First-principles data

Si<sub>3</sub>N<sub>4</sub> glass, one H2 molecule, at one cell's bottleneck, in a ring of 5 Si and 5 N atoms, centred 1.87 Å from the nearest atom of the undisturbed glass, closest contact H to N 1.94 Å, at the transition state
functional: r²SCAN+rVV10
remark: a learned potential made the glass; for the intact gas, which may also react with the glass
highest harmonic eigenfrequency of the guest with the glass immobilised: 4330 cm⁻¹
2nd highest harmonic normal-mode frequency of the gas species with the glass network fixed: 1210 cm⁻¹
3rd highest harmonic frequency from the guest-only partial Hessian: 770 cm⁻¹
4th highest harmonic eigenfrequency of the guest with the glass immobilised: 760 cm⁻¹
5th highest harmonic eigenfrequency of the guest with the glass immobilised: 730 cm⁻¹

gas-phase dissociative ionization e⁻ + Hf(NH2)2(NMe2) → Hf(NH2)2 + NMe2⁺ + 2 e⁻
functional: r²SCAN-D4//ωB97X-D3(BJ)
remark: not checked against measurements; the spin-orbit correction may lower a closed shell slightly too much; a ground state's spin is unsure; the ion is taken intact, though it has a lower isomer
thermodynamic energy threshold E<sub>thr</sub> at 0 K: 12.72 eV

a shorted capacitor of tetragonal (P4mm) BaTiO3 (001) between Pt(001) electrodes, 17 cation planes thick, ending in TiO2, at -1% biaxial strain, fcc Pt strained to fit the film, abrupt single-domain model
functional: RPBE on r²SCAN+rVV10 geometries
remark: the same calculation in r2SCAN+rVV10 missed its lab check; sensitive to the k-mesh; carriers spilled into the film in r2SCAN+rVV10, so barriers and fields reflect a pinned band edge, not the interface; includes any change in the interface's bonding
change in electron barrier height on polarisation reversal (pointing away from the electrode minus towards it): 0.68 eV

isolated neutral Mo–Xe atom pair, lowest electronic state found, spin-unrestricted
functional: scalar-relativistic ωB97M-V
remark: unlike r2SCAN's
net number of unpaired electrons at 1.4 Å: 4
net number of unpaired electrons at 2.2 Å: 4